Calculated properties

the reaction cyclo[CH2CH2CHCHCH]* → CpH* + H* on Ru(0001)
functional: RPBE//rev-vdW-DF2
remark: not checked against measurements
reaction energy relative to isolated adsorbed species, without coadsorbate interactions: -0.35 eV